PET-OMat-S (machine-learned potential) predicts that RbCo<sub>3</sub>O<sub>6</sub> (C2/m) has a bulk modulus B of 53 GPa. PBEsol predicts that NiCuAl (I4mm) has an electronic DOS in a window of about ±0.2 eV centered on the Fermi energy of 0.439 states/eV per atom, a mean magnitude of the group velocity on the Fermi surface of 6.686 10⁵ m/s, a second-order elastic constant C<sub>11</sub> of 170.9 GPa, a second-order elastic constant C<sub>12</sub> of 172.1 GPa, a second-order elastic constant C<sub>13</sub> of 146.7 GPa and a second-order elastic constant C<sub>33</sub> of 206.2 GPa. mBEEF gives Au8Zn2Sn (C2/m) an electronic DOS in a window of about ±0.4 eV centered on the Fermi energy of 0.255 states/eV per atom. LDA gives a neutral nitrogen antisite on the bromine site in Ba<sub>2</sub>CN<sub>2</sub>BrI (Cm) (supercell of 28 atoms) a total spin magnetic moment of the cell of 2.001 μ_B.